Simulation summary

Task: estimate the HSE06's gap, shifted by Allen-Heine-Cardona theory (r2SCAN) and a learned potential's expansion (of a structure that only it relaxed) result for defect chalcopyrite zinc gallium selenide.
Answer: band gap at 300 K, with r2SCAN's phonons 2.33 eV

Q: What does HSE06's gap, shifted by Allen-Heine-Cardona theory (r2SCAN) and a learned potential's expansion (of a structure that only it relaxed) give for pseudobrookite-type magnesium dititanate?
A: The band gap at 300 K, with r2SCAN's phonons is 3.89 eV.

Q: What does HSE06's gap, shifted by Allen-Heine-Cardona theory (r2SCAN) and a learned potential's expansion (of a structure that only it relaxed) give for tetragonal BeZnSi2P4 in I-4?
A: The band gap at 300 K, with r2SCAN's phonons is 1.85 eV.

Q: What does HSE06's gap, shifted by Allen-Heine-Cardona theory (r2SCAN) and a learned potential's expansion (of a structure that only it relaxed) give for orthorhombic perovskite calcium hafnate?
A: The band gap at 300 K, with r2SCAN's phonons is 5.60 eV.

Q: What does HSE06's gap, shifted by Allen-Heine-Cardona theory (r2SCAN) and a learned potential's expansion (of a structure that only it relaxed) give for monoclinic ordered Sc0.125Ga0.875N in Cm?
A: The band gap at 300 K, with r2SCAN's phonons is 3.05 eV.

Task: estimate the HSE06's gap, shifted by Allen-Heine-Cardona theory (r2SCAN) and a learned potential's expansion (of a structure that only it relaxed) result for rhombohedral ZnInAsSe in R3m.
Answer: band gap at 300 K, with r2SCAN's phonons 0.89 eV